Ga24AuCo11 in I4/mmm, #139 / DFT-r2SCAN / enthalpy of formation: -0.16 eV/atom
CuSrGe3 in I4mm, #107 / DFT-r2SCAN / enthalpy of formation: -0.34 eV/atom
InIrCa in Pnma, #62 / DFT-r2SCAN / enthalpy of formation: -0.53 eV/atom
CoAs2 (cobalt diarsenide) in P2_1/c, #14 / DFT-r2SCAN / enthalpy of formation: -0.28 eV/atom; vs expt.: formation enthalpy -92.1 kJ/mol
orthorhombic lanthanum yttrium oxide / DFT-HSE06 / enthalpy of formation: -3.59 eV/atom
InZnPd in Cmcm, #63 / DFT-r2SCAN / enthalpy of formation: -0.45 eV/atom
Cu8Ti15RuO40 in P1 / DFT-HSE06 / enthalpy of formation: -2.42 eV/atom
Ti3HfCN3 in Pm-3m, #221 / DFT-r2SCAN / enthalpy of formation: -1.71 eV/atom
BiAsS3 in P2_12_12_1, #19 / r²SCAN+rVV10 / enthalpy of formation: -0.28 eV/atom
TiGeO4 in Cmmm, #65 / DFT-r2SCAN / enthalpy of formation: -2.56 eV/atom
SnPtLa3 in Pnma, #62 / r²SCAN+rVV10 / enthalpy of formation: -0.95 eV/atom
Ir3Co in I4/mmm, #139 / DFT-r2SCAN / enthalpy of formation: 0.00 eV/atom
Sn3ZnZr5 in P6_3/mcm, #193 / DFT-r2SCAN / enthalpy of formation: -0.64 eV/atom
ordered In0.5Al0.5O in R-3m, #166 / DFT-PBEsol / enthalpy of formation: -2.21 eV/atom
Rb2S3 (rubidium trisulfide) in Cmc2_1, #36 / r²SCAN+rVV10 / enthalpy of formation: -0.98 eV/atom
Ta7Cu24PSe32 in P-43m, #215 / HSEsol / enthalpy of formation: -0.58 eV/atom
TiSi26C27 in F-43m, #216 / r²SCANh / enthalpy of formation: -0.30 eV/atom
PtHfCa in P4/nmm, #129 / DFT-r2SCAN / enthalpy of formation: -0.84 eV/atom
NiZr2P in P2_1/m, #11 / DFT-r2SCAN / enthalpy of formation: -1.08 eV/atom
Sr6Ge2O in P2_1/c, #14 / r²SCAN+rVV10 / enthalpy of formation: -1.06 eV/atom
Ga4Ni9Mn3 in P4/mmm, #123 / DFT-r2SCAN / enthalpy of formation: -0.35 eV/atom
Bi2MnY6 in P-62m, #189 / DFT-r2SCAN / enthalpy of formation: -0.58 eV/atom
GaLa2Te in R-3m, #166 / r²SCAN+rVV10 / enthalpy of formation: -1.18 eV/atom
Ba5Si8O21 in C2/c / DFT-r2SCAN / enthalpy of formation: -3.19 eV/atom
orthorhombic calcium titanium oxide / HSEsol / enthalpy of formation: -3.38 eV/atom; vs expt.: formation enthalpy -1660.6 kJ/mol, or -3.4422 eV/atom (298 K)
L12 Ni3Ge / DFT-PBEsol / enthalpy of formation: -0.34 eV/atom; vs expt.: formation enthalpy -117 kJ/mol
HfZr3 in P63/mmc / DFT-r2SCAN / enthalpy of formation: 0.01 eV/atom
Pd6GaSe2 in I4mm / DFT-r2SCAN / enthalpy of formation: -0.37 eV/atom
perovskite LuGaO3 in Pnma / DFT-r2SCAN / enthalpy of formation: -2.97 eV/atom
Rb2Mn2C12O12·2H2O in P2_1/c, #14 / DFT-r2SCAN / enthalpy of formation: -1.12 eV/atom
Y4As3 in R-3m, #166 / r²SCAN+D4 / enthalpy of formation: -1.51 eV/atom
triclinic tungsten(VI) oxide in P-1, #2 / r²SCAN+rVV10 / enthalpy of formation: -2.33 eV/atom; vs expt.: formation enthalpy -843 kJ/mol (triclinic)